DFT results

When an intermediate of the gas-phase ligand exchange Rh(C2H4)2(acac) + GeH4 → RhH(C2H4)2 + GeH3OC(CH3)(CHC(CH3)(O)) (singlet, whose only reacting bonds are the old Rh-O and the new Rh-H; acac: acetylacetonate) is calculated with ωB97X-D3(BJ), the Ge–O distance (bond formed in the reaction) is 2.93 Å and the Mayer bond order (MBO) of the Ge–O bond created during the reaction is 0.00.